formula; space group; case; theory; shortest distance from S to the nearest S [Å]; shortest distance from S to the nearest Mo [Å]; shortest distance from Mo to the nearest Mo [Å]
cubic Mo; Im-3m, No. 229; randomly distributed substitutional S on Mo sites, concentration of 3.0 per 100 host sites; PBEsol; 3.19; 2.42; 2.64